Simulation summary

[r²SCAN+rVV10] bare C54-TiSi2(001), surface Ti atom (bonded to 7 Si, and to Br of the adsorbate; level with the adsorbate-free surface's top heavy atom) beside adsorbed atomic Br, coverage 0.64 per nm² (remark: the thin slab distorts; the surface is metastable, as it has a lower form; includes a rearrangement of the slab; a bond of the surface opens): smallest bonded Ti–Si distance = 2.59 angstrom, Ti-Si bond length (max) = 2.83 angstrom, d(Ti–Br_ads) = 2.77 angstrom